Simulation summary

Task: estimate the DD-PBE0 on HSE06 geometries result for a W_{Hf}-Al_{Zr} pair in hafnium zirconate (HfZrO4) (Pc, #7) (polar orthorhombic phase, Hf and Zr in alternate (001) planes, charge +2, spin 1/2, about C1 symmetry, nucleus: Zr with 7 O at 2.06 to 2.30 Å, 3.64 Å from the atom with the most spin) (remark: the isotropic part lacks core polarization).
Answer: Zr-91 spin-dipolar hyperfine constant A_dip (A∥ = A_iso + 2A_dip) -0.27 MHz

Q: What does PBEsol on HSE06 geometries give for a V_{Ga}-B_{Ga} pair in zinc blende gallium(III) arsenide (F-43m, #216) (charge 0, spin 3/2, about Cs symmetry, nucleus: As with 3 Ga at 2.45 to 2.46 Å, 4.33 Å from the atom with the most spin) (remark: the ground state is unsure; not a gapped ground state in this method; rough, as it's sensitive to the k-mesh)?
A: The ⁷⁵As nuclear quadrupole coupling constant is 81.9 MHz.

Task: estimate the RPBE on r2SCAN geometries result for an In atom inserted into amorphous WN (initial guess: largest voids, structure relaxed, mean across sites) (remark: the same calculation in r2SCAN missed its lab check; a learned potential made the glass; the glass settled further at some sites; an estimate, as the glass settled further at some sites; other atoms move most in some hops; single hops understate the barrier to diffusion).
Answer: solution energy at the easiest hop's saddle against bulk In 4.24 eV

Q: What does RPBE//rev-vdW-DF2 give for Mo(PhEt)2 adsorbed on Mo(110) precovered with 9.1 CO per nm² (1.75 nm² cell, PhEt: ethylbenzene) (remark: the same calculation in rev-vdW-DF2 missed its lab check on clean surfaces; includes a transfer of charge that depends on the cell, and is probably overstated; it binds differently on the clean surface)?
A: The change in adsorbate binding energy from the clean surface (positive = weakened, negative = strengthened) is -1.13 eV.

Q: What does r2SCAN with semicore states give for a Ga atom (bonded to 4 O at 1.82 to 1.88 Å) (the higher in coupling of 2 such) in amorphous In-Ga oxide (In:Ga = 1:5) (defect-free, quenched sample 5) (remark: such values missed their lab check; a learned potential made the glass)?
A: The gallium-71 quadrupolar coupling C_Q is 16.3 MHz.

Task: estimate the GGA-PBEsol result for randomly placed Rh atoms on Al sites in Al (Fm-3m) (12.0 per 100 lattice sites).
Answer: atomic RMSD from ideal lattice sites 0.13 Å and greatest principal strain in any simulation cell with respect to the perfect crystal of equal volume, uncertain by ≤2 points 0.5 %

Task: estimate the HSE06+D3(BJ)//r2SCAN+rVV10 result for a 4-atom In cluster on bare Ge(100), with buckled dimers (p(2×2)) (lowest form found, unreacted with the surface) (remark: the same calculation in r2SCAN+rVV10 missed its lab check).
Answer: Eb/n relative to isolated adatoms (positive = attractive) 0.35 eV, mean adsorption energy per atom relative to free atoms (positive = exothermic) 2.79 eV and fragmentation energy, N → 2 + 2 atoms, both fragments adsorbed 0.00 eV

Q: What does LC-ωPBE-D3(BJ)/SMD//B3LYP-D4 give for the aqueous cleavage of the Ge-Ge bond of Ge(OGeH3)2(GeH3)-GeH3 (a cluster model of germanium under its native oxide) by water (microsolvated by 3 additional waters, in pure water, associative channel) (remark: this method missed its lab check; the change with temperature is unreliable; ωB97M-V's barriers for Ge and SiGe are far above those from measured etch rates)?
A: The log10 of the Eyring rate constant per bond (s⁻¹) in pure water at 80 °C is -10.9 and the log10 of the Eyring rate constant per bond (s⁻¹) in pure water at 160 °C is -8.3.